DFT results

According to transition-state theory on optB88-vdW//r2SCAN+rVV10, the reaction [C5H13O2Si]* + Ru(dmbd)(CO)3 → [C5H13O2Si]Ru(dmbd)(CO)2* + CO (Ru(dmbd)(CO)3 = tricarbonyl(2,3-dimethylbutadiene)ruthenium) at a full inhibitor layer of trimethoxy(propyl)silane (bound by Si(nPr)(OMe)3 + H* → SiC5H13O2* + CH4O; 2.8 per nm²) on amorphous SiO<sub>2</sub> surface bearing 4.1 OH groups per nm² (A = 1.45 nm², P = 10 Pa) (remark: not checked against measurements; one patch of a glass that a learned potential made; the slab has a lower form; with estimated vibrations) has a Arrhenius activation energy of the reaction from the adsorbed state (250 °C) of 1.93 eV, a log10 of the rate constant of the reaction from the adsorbed state in s⁻¹ (250 °C) of -7.6, a log10 of the reverse rate constant in s⁻¹ (250 °C) of 10.5 and a log10 of the reaction probability per collision (250 °C) of -19.6.
At the transition-state theory on optB88-vdW//r2SCAN+rVV10 level, the reaction [C5H7O2]* + Ru(dmbd)(CO)3 → [C5H7O2]Ru(dmbd)(CO)2* + CO (Ru(dmbd)(CO)3 = tricarbonyl(2,3-dimethylbutadiene)ruthenium) at a full inhibitor layer of acetylacetone (enol) (bound by Hacac + NH2* → C5H7O2* + NH3; 3.4 per nm²) on amorphous Si<sub>3</sub>N<sub>4</sub> with 4.3 NH<sub>2</sub> and 4.3 NH per 100 Å² of surface (A = 1.16 nm², P = 10 Pa) (remark: not checked against measurements; an unconfirmed saddle; its edge-sharing tetrahedra may be unusually reactive; one patch of a glass that a learned potential made; the slab has a lower form; with estimated vibrations) shows a Arrhenius activation energy of the reaction from the adsorbed state (250 °C) of 1.52 eV, a log10 of the rate constant of the reaction from the adsorbed state in s⁻¹ (250 °C) of -0.5, a log10 of the reverse rate constant in s⁻¹ (250 °C) of 7.8 and a log10 of the reaction probability per collision (250 °C) of -12.5.